Calculated properties

crystal; case; functional; remark; result
bare Cu(111) versus amorphous SiO2 with 4.1 OH per nm²; initial uptake of bis(ethylbenzene)molybdenum with no inhibitor, precursor at 10 Pa; transition-state theory on optB88-vdW//r2SCAN+rVV10 (no better than guessing on published processes); "r2SCAN+rVV10 missed its lab check on sticking probabilities; first steps on ideal surfaces, not a film's selectivity; one patch of a glass that a learned potential made; the limits are for a further step that takes 1 s or no time; the slab has a lower form; this approach missed its lab check on selectivity; uptake on Cu(111) is rough; uptake on SiO2 is rough"; "log10 uptake-rate ratio, Cu(111) over SiO₂, at 150 °C (lower bound) 0.0; log10 uptake-rate ratio, Cu(111) over SiO₂, at 250 °C (lower bound) -3.0; log10 uptake-rate ratio, Cu(111) over SiO₂, at 350 °C (lower bound) -2.3; upper limit of log10(R_Cu(111)/R_SiO₂) for uptake at 150 °C 3.2; upper limit of log10(R_Cu(111)/R_SiO₂) for uptake at 250 °C 6.3; upper limit of log10(R_Cu(111)/R_SiO₂) for uptake at 350 °C 3.6"
alpha-cristobalite SiO₂(101) with 4.9 surface Si-H sites/nm²; (1-ethyl-1,4-cyclohexadiene)(ethylbenzene)ruthenium adsorbed, in-plane cell area 1.63 nm²; r2SCAN+rVV10; -; "change in the cell's dipole moment on adsorption (positive if its positive end points outward) -0.01 e Å; zero-point energy (ZPE) contribution to the adsorption energy 0.01 eV; adsorption entropy from harmonic vibrational frequencies at 250 °C and 1 bar -188 J/(mol K)"
pristine W(110); "reaction SiH(NMe2)3 → SiH(NMe2)2* + NMe2* (SiH(NMe2)3 = tris(dimethylamino)silane) at a full inhibitor layer of butanethiol (bound by BuSH → C4H9S* + ½ H2; 6.1 per nm²), 1.48 nm² slab cell, gas phase at 10 Pa"; transition-state theory on optB88-vdW//r2SCAN+rVV10; "not checked against measurements; from a constrained structure, not a true saddle; the final products' energy is unknown; with estimated vibrations"; "log10 of net reaction events per site per second at 150 °C, disregarding competing reactions -115.0; log10 of net reaction events per site per second at 250 °C, disregarding competing reactions -93.8; log10 of net reaction events per site per second at 350 °C, disregarding competing reactions -79.4"
amorphous HfO₂ surface bearing 6.7 OH groups per nm²; "reaction O-[C3H9Si]* + ZrCp(NMe2)3 → O-Zr(C5H5)(NMe2)2* + [C3H9Si]NMe2 (ZrCp(NMe2)3 = (cyclopentadienyl)tris(dimethylamido)zirconium) at a full inhibitor layer of (dimethylamino)trimethylsilane (bound by SiMe3(NMe2) + H* → SiC3H9* + C2H7N; 2.5 per nm²), 1.19 nm² slab cell, gas phase at 10 Pa"; transition-state theory on HSE06-D3(BJ)//r2SCAN+rVV10; "not checked against measurements; a higher saddle may lie on the way; a spectator ligand has slipped on or left its metal; from a constrained structure, not a true saddle; one patch of a glass that a learned potential made; with estimated vibrations"; "log10 of net reaction events per site per second at 150 °C, disregarding competing reactions -31.9; log10 of net reaction events per site per second at 250 °C, disregarding competing reactions -26.8; log10 of net reaction events per site per second at 350 °C, disregarding competing reactions -23.4"
bare TiN(100) slab; "reaction [C2H5O]* + HfCl4 → Cl* + [C2H5O]HfCl3 at a full inhibitor layer of ethanol (bound by EtOH → C2H5O* + ½ H2; 6.7 per nm²), 1.78 nm² slab cell, gas phase at 10 Pa"; transition-state theory on rev-vdW-DF2//r2SCAN+rVV10; "not checked against measurements; from a constrained structure, not a true saddle; the constraint may raise the top; with estimated vibrations"; common logarithm of the forward reaction rate coefficient (per second, from the adsorbed state) at 250 °C -6.3
pristine Cu(111); "reaction HfCp(NMe2)3 → C11H22HfN3* + H* (by C-H scission; HfCp(NMe2)3 = (cyclopentadienyl)tris(dimethylamido)hafnium) at a full inhibitor layer of isopropanol (bound by iPrOH → C3H7O* + ½ H2; 3.4 per nm²), in-plane cell area 1.48 nm²"; optB88-vdW//r2SCAN+rVV10; "not checked against measurements; a product has no bond to the surface, and might desorb; the inhibitors move aside, over an unknown barrier"; adsorbed-product state energy with respect to the isolated reactants 0.27 eV
amorphous WO3 with 4.1 OH per nm² (a model of tungsten's native oxide), carrying the product of O-H* + MoOF4 → O-MoOF3* + HF; reaction MoOF3* + H2 → MoHOF2* + HF, 1.46 nm² cell; r2SCAN+rVV10; "one patch of a glass that a learned potential made; the precursor's own reaction is doubtful"; length of the Mo-H bond created by the reaction, measured in the product 1.70 Å
pristine Ru(0001); "reaction Ru(C6H6)(chd) → Ru(chd)* + C6H6* (Ru(C6H6)(chd) = (benzene)(1,3-cyclohexadiene)ruthenium) at a full inhibitor layer of bis(dimethylamino)dimethylsilane (bound by SiMe2(NMe2)2 → SiC6H17N2* + ½ H2; 1.9 per nm²), 1.57 nm² slab cell, gas phase at 10 Pa"; transition-state theory on optB88-vdW//r2SCAN+rVV10; "not checked against measurements; from a constrained structure, not a true saddle; the inhibitors move aside, over an unknown barrier; the top may be a constrained point on the way into the layer; with estimated vibrations"; common logarithm of the forward reaction rate coefficient (per second, from the adsorbed state) at 250 °C -0.2